With r²SCAN, we obtain for CrHfSi in Pnma, #62 a plasma frequency ωp of 2.83 eV, a √⟨v_F²⟩ of 2.98 ×10⁵ m/s, a figure of merit ρ0λ of 20.5 ×10⁻¹⁶ Ω m², a minimum plasma frequency of 1.25 eV, a maximum plasma energy ħω_p of 4.45 eV and an electrical resistivity times electron mean free path (ρ·λ) for transport along the best axis of 9.12 ×10⁻¹⁶ Ω m².

Calculations on Zr6CoAl2 in P-62m with r²SCAN yield an occupation n_4d per Zr atom of 3.1, a zirconium 4d band centre (filled states only, Fermi level at zero) of -1.51 eV, an occupation n_3d per Co atom of 7.9, a cobalt 3d band centre (filled states only, Fermi level at zero) of -2.04 eV, an occupation n_3p per Al atom of 2.4 and an aluminum 3p band centre (filled states only, Fermi level at zero) of -1.96 eV.